Formula	System	Theory	Remark	Stable charge state across the a-InGaZnO4 band gap [e]
an O vacancy near the interface of amorphous HfO2 on amorphous InGaZnO4	5.6 Å into the amorphous HfO2 from interface 2, at a site bonded to 3 Hf	HSE	one site in one model; shallow levels aren't counted; the defect moves or rebonds away from this site; a lower structure may be missing	2
W replacing Ga near the interface of an amorphous Al2O3 layer on amorphous InGaZnO4	2.4 Å into the a-InGaZnO4 from interface 1	HSE	one site in one model; shallow levels aren't counted	3
V_O + Cl near the interface of a-SiO2 on a-InGaZnO4	0.3 Å into the a-SiO2 from interface 1	HSE	one site in one model; shallow levels aren't counted	1